{"formula": "CaTa2O6 (calcium metatantalate)", "sg": "Pm-3", "xc": "r2SCAN", "D_calc [g/cc]": 7.02, "E_hull (compound itself excluded from the hull) [meV per atom]": 87, "energy of cohesion [eV per atom]": 7.10}
{"formula": "Tl3SiTe3", "sg": "P-1", "case": "neutral Tl vacancy", "xc": "r2SCAN+rVV10", "change in net magnetic moment per vacancy [μB]": 0.00}
{"formula": "(10-11)-oriented ScAl2B6 surface", "sg": "P6/mmm", "xc": "r2SCAN+rVV10", "surface energy γ [J m⁻²]": 2.06}
{"formula": "Hg7Cd8AuTe8Se8", "sg": "P1", "xc": "r2SCAN+rVV10", "net magnetic moment μ [μ_B/atom]": 0.00}
{"formula": "ordered CdTe0.8Se0.2", "sg": "I-4", "xc": "r2SCAN", "ε_∞ (r2SCAN)": 7.33}
{"formula": "(310)-oriented Mg4VO5 surface", "sg": "I4/m", "xc": "r2SCAN+rVV10", "ionization potential (IP) [eV]": 1.89}
{"formula": "La12Bi3AsO28", "sg": "C2/m", "xc": "r2SCANh", "net magnetic moment μ [μ_B/atom]": 0.00}
{"formula": "La2AlGe", "sg": "Amm2", "case": "(001) surface", "xc": "RPBE", "RPBE ΔE_ads(*O) [eV]": -1.90, "ΔE_ads(CO) at the RPBE level [eV]": -1.34, "relative adsorption energy E_ad(O) − E_ad(CO) at the RPBE level [eV]": -0.56}
{"formula": "(001)-oriented Cu3SiSe4 surface", "sg": "I-42m", "xc": "r2SCAN", "surface energy γ [J m⁻²]": 0.49}
{"formula": "ScHfTaO6", "sg": "P321", "xc": "r2SCAN", "G-modulus [GPa]": 101, "modulus of elasticity in tension [GPa]": 262}
{"formula": "Ca2MgO3", "sg": "P-3m1", "case": "lithium dopant on a magnesium site (Li_Mg)", "xc": "the study of a defect (r2SCAN, against HSE06's band edges, with one trapped carrier's self-interaction removed)", "defect formation energy E_f (E_F at midgap, most favorable chemical potentials) [eV]": -0.65, "E_form (lowest-energy defect site, midgap E_F, growth conditions favouring the defect) [eV]": -0.65}
{"formula": "K4SnSe4", "sg": "Pnma", "xc": "r2SCAN+rVV10", "G-modulus [GPa]": 9, "modulus of elasticity in tension [GPa]": 23}